First-principles data

[r2SCAN+rVV10] hydroxylated (101) surface of α-cristobalite SiO2, 4.9 OH nm⁻², all single silanols, reaction O-Hf(NEtMe)3* + H2O + H2O → O-Hf(NEtMe)2(OH)* + HNEtMe + H2O (co-reactant's ligand exchange; following O-H* + Hf(NEtMe)4 → O-Hf(NEtMe)3* + HNEtMe; the grafted Hf is bonded to one O and one OH of the surface), 1.63 nm² cell: Bader charge on the reacting Hf atom in the transition state = 2.56 e, Bader charge on the reacting N atom in the transition state = -1.24 e
[r2SCAN+rVV10] uncovered monoclinic HfO2 (001), etch step Br2(g) → Br (on 1 Hf and 1 O) + Br (on 2 Hf) (Br2 breaking its Br-Br bond), 1.06 nm² cell (remark: the saddle covers only a later part of the step; the surface is metastable, as it has a lower form): Bader charge on the reacting Hf atom in the transition state = 2.65 e, Bader charge on the reacting O atom in the transition state = -1.03 e